First-principles data

| Formula | Symmetry | Case | Functional | Remark | Result |
|---|---|---|---|---|---|
| S in place of one Al atom 4.0 Å below the Al-terminated Al3Ta(110) surface | - | - | RPBE on rescaled rev-vdW-DF2 geometries | the same calculation in rev-vdW-DF2 missed its lab check on pure metals | ΔE for host + H<sub>2</sub>S(g) → host with S replacing one Al + H<sub>2</sub>(g) + Al(s) 1.92 eV |
| WOF3 adsorbed on Si-terminated tetragonal WSi2(112) | - | - | RPBE//rev-vdW-DF2 | the same calculation in rev-vdW-DF2 missed its lab check on binding energies; some starts fell apart, so it may be short-lived | Gibbs adsorption energy within the harmonic approximation at 200 °C and 10 Pa -0.69 eV; Gibbs adsorption energy within the harmonic approximation at 300 °C and 10 Pa -0.39 eV; Gibbs adsorption energy within the harmonic approximation at 400 °C and 10 Pa -0.08 eV |
| perovskite SrTiO<sub>3</sub>/CaTiO<sub>3</sub> (110) superlattice | - | 1 + 1 cation planes per period, cell relaxed to zero stress, P42mc | r2SCAN+rVV10 | not checked against measurements | maximum O displacement from the ideal position 0.37 angstrom |
| the reaction CH3CHCH* → CH2CHCH* + H* on N/Ti-terminated TiN(100) | - | - | harmonic transition-state theory on r2SCAN+rVV10//rev-vdW-DF2 | the same calculation in rev-vdW-DF2 missed its lab check on barriers | log10(k<sub>f</sub>/s⁻¹) at 200 °C -0.8; log10(k<sub>f</sub>/s⁻¹) at 300 °C 1.4; log10(k<sub>f</sub>/s⁻¹) at 400 °C 2.9; log10 of the backward rate constant in site⁻¹ s⁻¹ at 300 °C and unit coverages 7.4 |
| a Si dangling bond (backed by one Ge, one O and one Si) near the interface of HfO2/SiO2 on Si0.75Ge0.25(001) strained to Si | - | 0.6 Å into the Si0.75Ge0.25 from interface 1, the upper (001) face of Si0.75Ge0.25 against SiO2, total charge 0, reaction: among the atoms of Si-Cl + H2O, a step that breaks Si-Cl and O-H and forms Si-O, Hf-Cl and O-H | RPBE | one path at one site in one model; not checked against measurements | energy of the initial state with respect to a lone neutral passivated site and a free H<sub>2</sub>O molecule 0.78 eV; energy of the final state with respect to the neutral passivated site alone and a free H<sub>2</sub>O molecule -1.29 eV |
| fully CH<sub>3</sub>-capped Si(111) (1:1 ratio of CH<sub>3</sub> to top-layer Si) | - | etch step (*Si)3Si(CH3) + H2O(g) + H2O(g) → (*Si)3Si(OH) + CH4(g) + H2O(g) (H2O replacing CH3, with a second H2O as the proton's relay), 1.15 nm² surface cell | transition-state theory on HSE06-D3(BJ)//r2SCAN+rVV10 with a CCSD(T) cluster correction | r2SCAN+rVV10 missed its lab check on barriers | log₁₀ of the surface reaction rate constant k (s⁻¹) from the adsorbed state at 25 °C -52.0; log₁₀ of the surface reaction rate constant k (s⁻¹) from the adsorbed state at 250 °C -26.3; log₁₀ of the surface reaction rate constant k (s⁻¹) from the adsorbed state at 600 °C -12.7 |
| wurtzite Al<sub>0.75</sub>Sc<sub>0.25</sub>N with Ca on 6.25% of the cation sites and compensating vacancies on 2.08% of the N sites | - | σ = 0, Al<sub>33</sub>Sc<sub>12</sub>Ca<sub>3</sub>N<sub>47</sub> SQS (one configuration), homogeneous P reversal, wurtzite → h-BN-like → inverted wurtzite | r2SCAN+rVV10 | not checked against measurements | barrier height for polarization switching 88.1 meV per formula unit; E<sub>reversed</sub> − E<sub>initial</sub> (dopants fixed in place) 16.3 meV per formula unit; half the switched polarization along c 101.4 μC cm⁻² |
| a-In-Ga-O (In:Ga = 2:1) containing an O_i defect | - | at a site where it rests at charge 0 as a peroxide ion, with O bonded to In at 2.18 Å, In at 2.23 Å, In at 2.26 Å, and O bonded to In at 2.17 Å, In at 2.43 Å, In at 2.56 Å, Fermi level at the conduction band minimum, against ½O2 | DD-PBE0 | a learned potential made the glass; not checked against measurements, and a related check on crystals missed; a single hole may be bound too weakly; one site in one model | E^f (q = -1) 0.50 eV |
| cubic vanadium carbide | Fm-3m | bound H–vacancy pair, with the vacancy on the C site,, H adjacent to 6 V | r2SCAN meta-GGA | not checked against measurements; run without spin, though r2SCAN would give the crystal moments | binding energy E<sub>b</sub> between the vacancy and the H interstitial (zero-point vibrations omitted, positive if binding is favourable) 1.78 eV; interstitial H–vacancy binding energy including zero-point energy (positive = attractive) 1.93 eV |
| amorphous SiO<sub>2</sub> surface at a coverage of 4.1 OH per nm² | - | C atom (in a molecule with no bond to the surface; bonded to 4 C) of intact adsorbed tBuCOOH, 0.69 nm⁻² coverage | HSE06 ΔSCF on r2SCAN+rVV10 geometries | its lab check passed, but had no case like this; one small patch, and a learned potential made the glass; the surface is metastable, as it has a lower form | C 1s XPS binding energy referred to the vacuum level of the surface before adsorption and calibrated to a single measured peak 291.04 eV |
| Zr2NiP | P21/m | r2SCAN structure, axes b < a < c | LAK | - | average carrier speed at the Fermi level 3.64 ×10⁵ m/s |
| HCl precursor or reactant on an unpassivated monoclinic WO<sub>3</sub>(001) surface | - | 0.92 intact molecules per nm² | ωB97M-V//r2SCAN+rVV10 | not checked against measurements | adsorption energy, defined as E(adsorbate/surface) − E(surface) − E(free adsorbate) -0.53 eV |